{"compound": "H-terminated Si(110) (one H per surface Si) after addition of 3.2 HCl per nm²", "system": "recoil ejection of H from the surface, outward normal impulse on the hydrogen atom, bound to 1 surface silicon atom and recessed 0.97 Å from the highest atom, 1.25 nm² simulation cell at 0 K", "method": "r²SCAN molecular dynamics", "remark": "not checked against measurements", "outward kinetic energy left to the H once it has escaped (estimated after a recoil of 4.168 eV) [eV]": 0.12, "outward kinetic energy left to the H once it has escaped (estimated after a recoil of 5.515 eV) [eV]": 1.59}